{"formula": "Ag2SiS3", "sg": "Cc, No. 9", "xc": "r2SCAN", "lowest zone-centre optic mode frequency (negative when imaginary) [1/cm]": 23.12, "⟨ε∞⟩": 6.228, "long-wavelength index of refraction (isotropic average)": 2.496}
{"formula": "CdBaOSe", "sg": "P63mc, No. 186", "case": "-0.75% isotropic strain within the (0001) plane", "xc": "r2SCAN+D4", "remark": "without LO-TO splitting", "top zone-centre optical mode [1/cm]": 518}
{"formula": "PtZrGe", "sg": "F-43m, No. 216", "xc": "LDA", "effective mass of electrons [m_0]": 1.10}
{"formula": "Au2ZnCaBa", "sg": "I-4m2, No. 119", "xc": "PBEsol", "ΔEf [eV per atom]": -0.5}
{"formula": "SrTe", "sg": "Pm-3m, No. 221", "case": "using the BaTe cell parameters", "xc": "HSE06", "average nearest-neighbor distance ⟨dNN⟩ [Å]": 3.660, "Sr-site bond length averaged over the 8 nearest neighbours [Å]": 3.660}
{"formula": "AuAlS2", "sg": "C2/c", "case": "+1.5% biaxial strain in the (001) plane", "xc": "r2SCAN", "length of lattice vector a [Å]": 14.73, "unit-cell edge length b [Å]": 3.608, "c [Å]": 6.125, "D_calc [g/cm^3]": 6.218, "average nearest-neighbor distance ⟨dNN⟩ [Å]": 2.351, "distance from aluminum to the closest atom in its first coordination shell [Å]": 2.385}
{"formula": "GaCuCl4", "sg": "I-4, No. 82", "case": "-2% isotropic strain within the (001) plane", "xc": "r2SCAN", "calculated bandgap [eV]": 2.4}
{"formula": "ZrCa6O8", "sg": "Fm-3m, No. 225", "xc": "PBEsol", "remark": "without LO-TO splitting", "top zone-centre optical mode [1/cm]": 598}